DFT results

Within r²SCAN+SOC, Ga at the Ge position (GaGe) (5-fold site) in orthorhombic Ca2Ir4InGe3 (space group C222) (1 in 9) is found to have a density of states within about 0.4 eV of the Fermi level of 0.392 states/eV per atom.

Br at the Se position (BrSe) in trigonal NaAg2TlSe2 (space group P-3m1) (1 in 18) was studied in DFT-PBEsol (remark: doubtful), where its substitution energy equals -0.01 eV.